| Crystal | Case | Method | Remark | Result |
|---|---|---|---|---|
| H_fcc/Ru(0001) at θ_H = 1 | N atom (in a molecule with no bond to the surface; bonded to H, C and N) of intact adsorbed benzotriazole, coverage 0.99 per nm² | r2SCAN ΔSCF on r2SCAN+rVV10 geometries | not checked against measurements | initial-state part of the N 1s shift (relative to N bonded to H, C and N in gaseous benzotriazole, after adding the adsorbate-free surface's work function) 0.40 eV |
| Si3N4-on-silicon system with (001) substrate orientation | N atom (bonded to 3 Si at 1.73 to 1.74 Å; 2.8 Å from the defect's centre; 3.7 Å into the amorphous Si3N4 from the other interface) at an N vacancy (charge 0; spin moment 1 μB; 4.3 Å into the amorphous Si3N4 from the interface) in a stack | PBEsol ΔSCF on HSE06 geometries | atoms' shifts narrowly missed their lab check; one small model of the interface | N 1s chemical shift due to initial-state effects, relative to the same atom in the defect-free system 0.21 eV; final-state (screening) contribution to the N 1s binding energy shift relative to the same atom in the defect-free structure -0.23 eV |
| clean, distorted cubic TaN(100) surface | N atom (bonded to 2 C and Hf, and to Ta of the surface; N-C 1.47 to 1.48 Å, N-Hf 2.13 Å, N-surface Ta 2.37 Å) of intact adsorbed Hf(NEtMe)4, coverage 0.65 per nm² | r2SCAN ΔSCF on r2SCAN+rVV10 geometries | its lab check passed, but had no case like this; the thin slab distorts; the surface is metastable, as it has a lower form; the slab is probably too thin, so it may be 0.4 eV off | initial-state term of ΔEB(N 1s) relative to the substrate line 0.21 eV |
| bare TiN(100) | N atom (in C6H18N3Zr; bonded to 2 C and Zr) of the adsorbed product of the step Zr(NMe2)4 → Zr(NMe2)3* + NMe2*, coverage 0.86 per nm² | r2SCAN ΔSCF on r2SCAN+rVV10 geometries | its lab check passed, but had no case like this; the program warned about the relaxation's electronic state; the product may have lower forms | initial-state term of ΔEB(N 1s) relative to the substrate line 0.49 eV |